O_i near the SiO₂/4H-SiC(0001) and (000-1) interfaces (structure model 3), 1.0 Å into the amorphous SiO2 from interface 1, the Si face, (0001), of 4H-SiC against SiO2, bonded to 2 Si at charge 0, bonded to 2 Si at charge -2 by DFT-HSE06 (remark: one site in one model; shallow levels aren't counted; the defect moves or rebonds away from this site) → stable charge state across the 4H-SiC band gap 0.00 e